Crystal & Space group & Case & Method & Remark & Result \\
\hline
amorphous multicomponent oxide with In, Ga and Zn cations in a mole ratio of 1:4:1 & - & O atom (bonded to 1 In and 2 Ga; 1.96 Å from the defect) at interstitial H (charge +1; as a hydroxyl; nearest metals Ga at 2.4 Å, Zn at 2.5 Å, Ga at 3.1 Å, Ga at 3.2 Å and Ga at 3.3 Å) & r²SCAN & not checked against measurements; a learned potential made the glass; includes a lasting rearrangement of the glass; without the cell's charged background, about 0.2 eV higher per unit of positive charge; with the core hole its sign may differ & O 1s BE shift (initial state only) vs. mean O BE of the defect-free film 0.31 eV; O 1s binding energy shift without final-state effects, relative to the same atom in the absence of the defect 0.36 eV \\
tetragonal (P42/nmc) HfO$_{2}$ co-doped with 3.12 at.% Y and 3.12 at.% V (cation basis) & - & no applied stress, one SQS realization with cell contents Hf$_{30}$YVO$_{64}$ & r2SCAN+rVV10 & this method missed its lab check; the tetragonal cell is distorted, and is tetragonal only on average & energy difference from the polar Pca2_1 phase, E − E(Pca2_1) 34.5 meV per formula unit \\
glassy Ga$_{2}$O$_{3}$ & - & O atom (bonded to 3 Ga; 3.17 Å from the defect) at an O vacancy (charge 0; the missing O was bonded to 3 Ga; nearest metals Ga at 1.6 Å, Ga at 1.8 Å, Ga at 2.1 Å, Ga at 3.1 Å and Ga at 3.3 Å) & r²SCAN & not checked against measurements; a learned potential made the glass; with the core hole its sign may differ & O 1s BE shift (initial state only) vs. mean O BE of the defect-free film 0.18 eV; O 1s binding energy shift without final-state effects, relative to the same atom in the absence of the defect 0.04 eV \\
amorphous multicomponent oxide with In, Ga and Zn cations in a mole ratio of 3:1:1 & - & O atom (bonded to 3 In and 1 Ga at 1.98 to 2.47 Å), non-defective cell, melt-quench realization 7 & r²SCAN & such values missed their lab check; a learned potential made the glass; the sign means little, as η is near 1 & ¹⁷O C_Q 2.07 MHz; electric field gradient asymmetry parameter 0.98 \\
tetragonal (P42/nmc) phase of HfO$_{2}$ doped with Sr on 6.25% of cation sites, with 3.12% of the O sites vacant for charge compensation & - & in-plane lattice fixed to the polar phase's (111) plane at 0% biaxial strain, most stable orientation of this phase, one Hf$_{30}$Sr$_{2}$O$_{62}$ special quasirandom structure & LDA & the same calculation in r2SCAN+rVV10 missed its lab check; the tetragonal cell is distorted, and is tetragonal only on average & ΔE relative to the polar Pca2_1 film -21.8 meV per formula unit \\
Pb$_{2}$ZrTiO$_{6}$ & R3m, rhombohedral & silver atom occupying a titanium lattice site, each chemical potential set to the energy per atom of the pure element & r2SCAN with HSE06 band edges & not checked against measurements & favored charge state for the Fermi level at the gap center -3 e \\
BAs (F-43m) with a substitutional oxygen concentration of 2.3×10²¹ cm⁻³ (6.25% of the arsenic sublattice) & - & periodically repeated neutral impurities of C$_{2v}$ symmetry, r2SCAN lattice of the pure host, spin-orbit coupling not included & TASK on r2SCAN geometries & not checked against measurements; the valence band edge is ill-defined & ΔE on doping, lowest split VBM level (majority spin) -0.461 eV; spectral weight of the lowest level of the split valence band edge (majority spin) 42 %; change in energy with doping of the next-to-lowest level split from the top of the valence band, for majority spin 0.199 eV; spectral weight of the second-lowest majority-spin level derived from the valence-band edge 23 %; shift on doping of the third-lowest level into which the valence band edge splits, majority spin 1.097 eV; majority-spin spectral weight of the third-lowest split valence-band-edge level 16 % \\
amorphous In-Ga-Zn oxide (In:Ga:Zn = 2:1:2) & - & Ga atom (neighbours O at 1.83, 1.87 and 1.88 Å; H at 1.58 Å; nearest metal In at 3.04 Å; 1.58 Å from the defect) at an O vacancy holding one H (charge -1; as H on metal; the missing O was bonded to 1 Ga and 3 Zn; nearest metals Zn at 1.7 Å, Ga at 2.1 Å, Zn at 2.5 Å, Zn at 2.8 Å and In at 2.8 Å) & LAK on r2SCAN geometries & such values missed their lab check; a learned potential made the glass; it may ionize in a larger cell; metals trap two of the electrons, and in HSE06 such forms are almost never as stable as charge +1 & C_Q(⁷¹Ga) 19.0 MHz; electric field gradient asymmetry parameter 0.79 \\